GGA-PBEsol gives Ga2Al4N3As3 (No. 156) a minimum optical phonon frequency ω_min at the Γ point (imaginary modes negative) of 38.54 1/cm.
Hartree-Fock predicts that TlCd2BO3BrCl (No. 146) (remark: without LO-TO splitting) has an ω_max(Γ) of 1318 1/cm.
HSE predicts that Sc3In3GaN7 (No. 160) ((0001) in-plane biaxial strain of +0.5%) has a computed E_gap of 1.73 eV.
GGA-PBEsol predicts that KAg2YCl6 (No. 148) has a K0 of 15 GPa.
vdW-DF-cx gives Cs2NaTlF6 (No. 225) an average volume per atom of 18.2 Å³ per atom.
MACE-MPA-0 (machine-learned potential) gives Ga6N2P2SbAs (No. 1) a K0 of 65 GPa.
DFT-LDA predicts that AgBiF4 (No. 123) has a computed lowest direct bandgap of 1.775 eV.
GGA-PBEsol gives Au2AgNiIn2 (No. 5) an average volume per atom of 17.8 Å³ per atom.
r2SCAN+D3(BJ) gives Mg3BeS2Se2 (No. 160) (remark: doubtful) an electron band mass of 0.28 m₀.
GGA-PBEsol predicts that Pt7Ag (No. 225) (lattice parameters set to Pt7Ni values) has a computed E_gap of 0.00 eV.
DFT-LDA gives NiSn2 (R-3m) (on the lattice of AuSn2) a density of states N(E) averaged over approximately EF ± 0.2 eV of 0.523 states/eV per atom.
GGA-PBEsol gives Cd4S3Te (No. 156) a GH of 15.50 GPa, an E_Hill of 42.43 GPa, an elastic modulus C11 of 76.07 GPa, an elastic modulus C12 of 46.40 GPa, an elastic modulus C13 of 38.50 GPa and an elastic modulus C33 of 87.51 GPa.
GGA-PBEsol gives Al2SbAs (No. 123) (uniaxially strained by +2.4% along [110]) (remark: doubtful) an E_strained − E_unstrained of 4.571 meV/atom.
r²SCAN predicts that Ba2SrNa (F-43m) (on the lattice of Ba2SrCa) has a density of states N(E) averaged over approximately EF ± 0.2 eV of 1.444 states/eV per atom, an unscreened plasma energy averaged over polarisation directions of 2.689 eV and a bulk resistivity × MFP, directional mean of 20.09 10⁻¹⁶ Ω m².
GGA-PBEsol predicts that Sn3SiGe4 (Amm2) (+1% biaxial strain in the (100) plane) has a density of states N(E) averaged over approximately EF ± 0.2 eV of 0.092 states/eV per atom, an E_strained − E_unstrained of 1.815 meV/atom and a ⟨σ∥⟩ (tension positive) of 1.081 GPa.
PET-OMAD-S (machine-learned potential) gives RbPbTlBr6 (P312) an average volume per atom of 39.2 Å³ per atom.